{"formula": "missing O atom near the interface of amorphous SiO₂ with amorphous InGaZnO₄", "case": "at a depth of 6.4 Å in amorphous InGaZnO₄ from interface 1, with 1 Ga, 1 In and 1 Zn nearest neighbors", "xc": "TASK", "remark": "one site in one model; a metastable level in HSE06; the glass itself may hold the carrier; a nearby site is lower; a lower state of another sort isn't counted; a lower structure may be missing; the same calculation in HSE06 missed its lab check", "ε(+2/+1) − E_VBM, a-InGaZnO₄ [eV]": 2.42}
{"formula": "O-deficient site (V_O) with 2 H added, close to the a-Al₂O₃/a-InGaZnO₄ interface", "case": "0.7 Å into the a-InGaZnO₄ from interface 2", "xc": "DFT-HSE06", "remark": "one site in one model; one charge is only metastable; this method missed its lab check", "ε(+2/+1) − E_VBM, a-InGaZnO₄ [eV]": 5.35}
{"formula": "missing O atom near the interface of amorphous HfO₂ with amorphous InGaZnO₄", "case": "at a depth of 0.0 Å in amorphous HfO₂ from interface 1, with 2 Hf, 1 In and 1 Zn nearest neighbors", "xc": "DFT-HSE06", "remark": "one site in one model; one charge is only metastable; includes a wider rearrangement of the stack; not converged with the cell's size; a lower structure may be missing; this method missed its lab check", "ε(+2/+1) − E_VBM, a-InGaZnO₄ [eV]": 4.13, "CTL (+2/+1) depth below the a-InGaZnO₄ CBM [eV]": -1.51, "ε(+2/+1) − E_VBM, a-HfO₂ [eV]": 3.87, "CTL (+2/+1) depth below the a-HfO₂ CBM [eV]": 1.69, "ε(+2/0) − E_VBM, a-InGaZnO₄ [eV]": 3.41, "CTL (+2/0) depth below the a-InGaZnO₄ CBM [eV]": -0.79}